Calculations on a C atom (bonded to 3 H and C; 0.2 Å above the adsorbate-free surface's top heavy atom; one of 2 alike) of intact adsorbed InEt3 on bare amorphous InGaZnO4 (coverage 0.86 per nm²) with r2SCAN on r2SCAN+rVV10 geometries (remark: one small patch, and a learned potential made the glass; at best metastable, as a reacted form is lower) yield a Bader effective charge of carbon in the ground state of 0.04 e, a Bader atomic charge q(C) in the core-hole final state, hole charge counted of -1.12 e and an adsorbate's uptake of Bader electrons in response to core ionisation (overstates the charge transfer) of 0.10. With hybrid DFT (HSE06), we obtain for the point defect Y(Si) in elemental silicon (charge-state-specific ground-state geometry) (remark: a doubtful electronic state) a thermodynamic transition level ε(+1/0) relative to the valence band maximum at a hydrostatic volumetric strain of -1.5% of 0.258 eV, a thermodynamic transition level ε(+1/0) relative to the valence band maximum at a hydrostatic volumetric strain of +1.5% of 0.252 eV, a thermodynamic transition level +1/0 above the valence band edge for -2% biaxial strain on (001), in the most stable defect orientation of 0.177 eV, a thermodynamic transition level +1/0 above the valence band edge for +2% biaxial strain on (001), in the most stable defect orientation of 0.143 eV, a CTL (+1/0) from the valence band edge at -1% strain, [110] uniaxial loading, most favourable orientation of 0.182 eV and a CTL (+1/0) from the valence band edge at +1% strain, [110] uniaxial loading, most favourable orientation of 0.239 eV.